TASK on r2SCAN+rVV10 geometries predicts that 2H-MoS2 (P63/mmc) with Ru on 4.17% of the Mo sites (7.7×10²⁰ cm⁻³) (bulk layered crystal, periodic array of neutral dopants, at the undoped r2SCAN+rVV10 lattice, site symmetry mm2, no spin-orbit coupling) (remark: not checked against measurements; another form is close in energy, and other methods may prefer it; the valence band edge is ill-defined) has a mean energy of the Ru d level in the conduction band (above the valence band edge) of 1.26 eV, a bottom of the Ru d level in the conduction band (above the valence band edge) of 0.97 eV, a top of the Ru d level in the conduction band (above the valence band edge) of 1.44 eV, a filling of the Ru d level in the conduction band of 0.0 % and a share on Ru of the Ru d level in the conduction band of 34 %.